Calculated properties

| Formula | Method | Energy above the binaries [meV per atom] |
|---|---|---|
| cubic (3C) BP layer with a thickness of 20 µm and a doping density of 2 × 10¹⁵ cm⁻³ | PBEsol | 0.0 |
| 4H-C layer with a thickness of 20 µm and a doping concentration of 4×10¹⁵ cm⁻³ | PBEsol | 9.4 |
| 10-µm-thick wurtzite GaN drift layer doped at 7×10¹⁵ cm⁻³ | PBEsol | 0.0 |
| In<sub>4</sub>AsP<sub>3</sub> with a thickness of 1.7 µm and a doping concentration of 1 × 10¹⁵ cm⁻³ | PBEsol | 4.5 |
| cubic (3C) GaInN<sub>2</sub> layer with a thickness of 20 µm and a doping density of 2 × 10¹⁵ cm⁻³ | PBEsol | 55.7 |
| cubic (3C) Al<sub>3</sub>InN<sub>4</sub> layer with a thickness of 20 µm and a doping density of 2 × 10¹⁵ cm⁻³ | PBEsol | 68.5 |
| GaIn3PSb3 at −2% strain | PBEsol | 77.5 |
| 0.7 µm of AlAs, doped to 1e15 cm⁻³ | PBEsol | 0.0 |